cubic IrAl(111) (Pm-3m) (15.5 Å slab, with a stepped cut in a cell of 4.23 × 7.33 Å, for the Ir atom 1.49 Å below the outermost atom) was studied in r2SCAN meta-GGA (remark: r2SCAN probably overstates the clean faces' magnetism), where its Bader atomic charge (minimum of 2 unique values) equals -2.63 e, its net Bader charge, the higher of its 2 different values equals -2.08 e, its minimum Ir–Al separation (smallest of its 2 different values) equals 2.493 angstrom, its nearest-neighbor Ir–Al distance (larger of 2 distinct values) equals 2.509 angstrom, its μ_min of 2 distinct atomic magnetic moments equals 0.01 μ_B and its μ_max of 2 distinct atomic magnetic moments equals 0.07 μ_B.
Within r2SCAN meta-GGA, the (211) surface of cubic scandium nitride (ScN) (Fm-3m) (15.6 Å slab, with a stepped cut in a cell of 6.36 × 7.79 Å, for the outermost Sc atom) (remark: may depend on the slab's thickness) is found to have a QTAIM atomic charge of 1.70 e and a shortest scandium-nitrogen distance of 1.96 angstrom.
The (110) surface of cubic ceria (CeO2) (Fm-3m) (fluorite-type structure, 15.4 Å slab, with a stepped cut in a cell of 3.85 × 10.88 Å, for the O atom 1.89 Å below the outermost atom) was studied in r2SCAN meta-GGA (remark: may depend on the slab's thickness), where its QTAIM atomic charge equals -1.17 e and its shortest oxygen-cerium distance equals 2.187 angstrom.
Within r2SCAN meta-GGA, the (111) surface of cubic boron nitride (BN) (F-43m) (18.8 Å slab, with a stepped cut in a cell of 5.11 × 5.11 Å at 60°, on one of the slab's two faces, for the B atom 0.08 Å below the outermost atom) (remark: may depend on the slab's thickness; the slab has begun to turn into another phase) is found to have a QTAIM atomic charge of 2.27 e and a shortest boron-nitrogen distance of 1.453 angstrom.
Within r2SCAN meta-GGA, the (001) surface of PtSi (Pnma) (MnP-type structure, axes b < a < c, 17.9 Å slab, cut between atomic planes 0.98 Å apart, with Si outermost on both sides, reconstructed in a cell of 5.61 × 7.22 Å, on one of the slab's two faces, for the Pt atom 1.02 Å below the outermost atom) (remark: in r2SCAN the structure is unstable, or nearly so, even before it's strained) is found to have a QTAIM atomic charge of -1.22 e and a shortest platinum-silicon distance of 2.38 angstrom.